Hf5Ba3O13 [Pmma, no. 51], (001)-oriented surface | r²SCAN | ionisation energy 5.04 eV
PaO4B [C2/m, no. 12], (100)-oriented surface | r²SCAN+rVV10 | ionisation energy 7.20 eV